Computed values

| Crystal | Space group | Case | Functional | Remark | Result |
|---|---|---|---|---|---|
| single interstitial P atom in a-W50Si20N30 | - | relaxed from the largest voids, mean over sites | r2SCAN | a learned potential made the glass | Bader charge of P (at rest) -0.98 e; Bader volume of P (at rest) 16.1 Å³; magnetic moment of P (at rest) 0 μB; distance from P to its nearest atom (at rest) 2.33 Å |
| bare NiSi(010), in the setting Pnma, whose b is the shortest axis | - | P atom (bonded to 3 Cl, and to 2 Si of the surface) of intact adsorbed PCl3, coverage 0.89 per nm² | r²SCAN on r²SCAN+rVV10 geometries | the thin slab distorts; the surface is metastable, as it has a lower form; at best metastable, as a reacted form is lower | Bader charge of P (ground state) 0.47 e; Bader charge of P (with the core hole, counting its charge) 0.06 e; adsorbate's gain of Bader electrons with the core hole (which overstates the charge transfer) 0.95 |
| zircon (ZrSiO4) | - | nearest-neighbor N_O–P_Si pair, charge -2, atom: P with 1 N at 1.57 Å, 2 O at 1.63 Å and 1 Si at 2.30 Å, part of the defect | r2SCAN | - | Bader charge of P (ground state) 2.21 e |
| zinc-blende GaP | F-43m | vacancy of P next to interstitial H, charge 0 | r2SCAN | the vacancy's electrons may be shared out unevenly | Bader charge of P (one atom 3.8 Å from the defect's centre) -0.80 e; Bader charge of Ga (mean over 2 atoms 4.0 Å from the defect's centre) 0.80 e; Bader charge of P (one atom 4.3 Å from the defect's centre) -0.80 e; Bader charge of Ga (mean over 2 atoms 5.2 Å from the defect's centre) 0.79 e |
| single interstitial P atom in a-Ir45Ta55 | - | relaxed from the largest voids, mean over sites | r2SCAN | a learned potential made the glass | Bader charge of P (at rest) -0.77 e; Bader volume of P (at rest) 14.0 Å³; magnetic moment of P (at rest) 0 μB; distance from P to its nearest atom (at rest) 2.32 Å |
| substitutional P on the Ta site in amorphous Ru50Ta50 | - | mean over sites | r2SCAN | a learned potential made the glass | Bader charge of P -0.73 e; Bader volume of P 16.1 Å³; magnetic moment of P 0 μB; distance from P to its nearest atom 2.36 Å |
| Pt (platinum) | Fm-3m | P substituting for Pt at the unstable stacking fault for 1/6[11-2] slip on (111) | r2SCAN | - | Bader charge of P (on the site nearest the fault plane) 0.46 e; distance from P to its nearest atom (on the site nearest the fault plane) 2.285 Å; Bader charge of P (far from the fault) 0.41 e; distance from P to its nearest atom (far from the fault) 2.288 Å; relaxation volume (far from the fault) 1.2 Å³ |